Computed values

CH3CHOH adsorbed on Mo(110) precovered with 1.7 C6H6 per nm² (1.75 nm² cell) was studied in rev-vdW-DF2, where its Bader charge on the adsorbate (net) equals -0.53 e, its adsorption-induced work function change equals -0.25 eV and its highest unscaled harmonic adsorbate frequency ω_max equals 3486 cm-1.